PBEsol+D3(BJ) predicts that C14H8CuAs6O2 (P-1) (at 3 GPa) has an electronic DOS in a window of about ±0.4 eV centered on the Fermi energy of 0.097 states/eV per atom. TPSS gives PbSi$_{5}$ (Fmm2) an electronic DOS in a window of about ±0.4 eV centered on the Fermi energy of 0.113 states/eV per atom. MVS gives Mo$_{3}$InO$_{9}$ (P6mm) an electronic DOS in a window of about ±0.4 eV centered on the Fermi energy of 0.212 states/eV per atom, a degree of spin polarisation around E$_{F}$ of 59.91 % and a maximum site-projected spin moment of 0.342 Bohr magnetons. DFT (PBEsol) predicts that Co$_{6}$HfGe$_{4}$ (P$\bar{6}$m2) has an electronic DOS in a window of about ±0.4 eV centered on the Fermi energy of 0.782 states/eV per atom, a G$_{H}$ of 86.49 GPa, a Young's modulus (Voigt–Reuss–Hill average) of 228.0 GPa, an elastic constant C$_{11}$ of 310.8 GPa, an elastic constant C$_{12}$ of 150.5 GPa and an elastic constant C$_{13}$ of 164.3 GPa. EV93 predicts that HfTaNb$_{2}$S$_{8}$ (C2/m) has an electronic DOS in a window of about ±0.4 eV centered on the Fermi energy of 0.366 states/eV per atom. r2SCAN+SOC gives Ag$_{8}$In$_{2}$SnPbSb$_{4}$ (Cmmm) (remark: doubtful) an electronic DOS in a window of about ±0.4 eV centered on the Fermi energy of 0.347 states/eV per atom. DFT-LDA gives Ta$_{6}$Pd$_{7}$ (R$\bar{3}$m) an electronic DOS in a window of about ±0.4 eV centered on the Fermi energy of 0.958 states/eV per atom. LAK gives Y5Ge3 (P63/mcm) an electronic DOS in a window of about ±0.4 eV centered on the Fermi energy of 0.495 states/eV per atom.